Ti3NbIn intermetallic in Cmcm, #63 was studied in r2SCAN, where its states at the Fermi level per eV per atom of its element (Ti 3d) equals 1.04, its states at the Fermi level per eV per atom of its element (Nb 4d) equals 0.63, its states at the Fermi level per eV per atom of its element (In 5s) equals 0.033 and its states at the Fermi level per eV per atom of its element (In 5p) equals 0.25.
Within r²SCAN+rVV10, PtTe2Se2 in C2/m, #12 is found to have a states at the Fermi level per eV per atom of its element (Pt 5d) of 0.19, a states at the Fermi level per eV per atom of its element (Te 5s) of 0.016, a states at the Fermi level per eV per atom of its element (Te 5p) of 0.22 and a states at the Fermi level per eV per atom of its element (Se 4p) of 0.19.
Within r2SCAN, LiMg4PdAu2 intermetallic in R-3m, #166 is found to have a states at the Fermi level per eV per atom of its element (Pd 4d) of 0.17 and a states at the Fermi level per eV per atom of its element (Au 5d) of 0.045.
Within r2SCAN, Ba2ScZn3Sn4 intermetallic in P-4m2, #115 is found to have a states at the Fermi level per eV per atom of its element (Ba 5d) of 0.31, a states at the Fermi level per eV per atom of its element (Sc 3d) of 0.87, a states at the Fermi level per eV per atom of its element (Zn 3d) of 0.006, a states at the Fermi level per eV per atom of its element (Sn 5s) of 0.040 and a states at the Fermi level per eV per atom of its element (Sn 5p) of 0.18.
Sr4CuFe3O12 (strontium copper iron oxide) in Im-3m, #229 was studied in r²SCAN+U, where its states at the Fermi level per eV per atom of its element (Sr 4d) equals 0.018, its states at the Fermi level per eV per atom of its element (Cu 3d) equals 0.31, its states at the Fermi level per eV per atom of its element (Fe 3d) equals 0.10 and its states at the Fermi level per eV per atom of its element (O 2p) equals 0.48.
Within r2SCAN, Ti4Rh3Zn intermetallic in P4/mmm, #123 is found to have a states at the Fermi level per eV per atom of its element (Ti 3d) of 1.14, a states at the Fermi level per eV per atom of its element (Rh 4d) of 0.41 and a states at the Fermi level per eV per atom of its element (Zn 3d) of 0.015.
Mg3Rh4Si (magnesium rhodium silicide) in R-3m, #166 was studied in r2SCAN, where its states at the Fermi level per eV per atom of its element (Rh 4d) equals 0.37 and its states at the Fermi level per eV per atom of its element (Si 3p) equals 0.22.
La11Zn4Al9 intermetallic in Cmmm, #65 was studied in r2SCAN, where its states at the Fermi level per eV per atom of its element (La 5d) equals 0.79, its states at the Fermi level per eV per atom of its element (La 4f) equals 0.084, its states at the Fermi level per eV per atom of its element (Zn 3d) equals 0.017 and its states at the Fermi level per eV per atom of its element (Al 3p) equals 0.30.
Within r2SCAN, Ti4WPd3 intermetallic in P4/mmm, #123 is found to have a states at the Fermi level per eV per atom of its element (Ti 3d) of 1.01, a states at the Fermi level per eV per atom of its element (W 5d) of 0.65 and a states at the Fermi level per eV per atom of its element (Pd 4d) of 0.29.
Y3AlN2 (yttrium aluminum nitride) in P63/mmc, #194 was studied in r2SCAN, where its states at the Fermi level per eV per atom of its element (Y 4d) equals 0.49, its states at the Fermi level per eV per atom of its element (Al 3p) equals 0.41 and its states at the Fermi level per eV per atom of its element (N 2p) equals 0.030.
Within r2SCAN, La6Pd2In intermetallic in Immm, #71 is found to have a states at the Fermi level per eV per atom of its element (La 5d) of 0.90, a states at the Fermi level per eV per atom of its element (La 4f) of 0.097, a states at the Fermi level per eV per atom of its element (Pd 4d) of 0.11, a states at the Fermi level per eV per atom of its element (In 5s) of 0.050 and a states at the Fermi level per eV per atom of its element (In 5p) of 0.31.
Within r2SCAN, Ga2AuIr2MnTi2 in Pmm2, #25 is found to have a states at the Fermi level per eV per atom of its element (Ti 3d) of 0.33, a states at the Fermi level per eV per atom of its element (Mn 3d) of 0.34, a states at the Fermi level per eV per atom of its element (Ir 5d) of 0.21, a states at the Fermi level per eV per atom of its element (Au 5d) of 0.078, a states at the Fermi level per eV per atom of its element (Ga 4s) of 0.009 and a states at the Fermi level per eV per atom of its element (Ga 4p) of 0.11.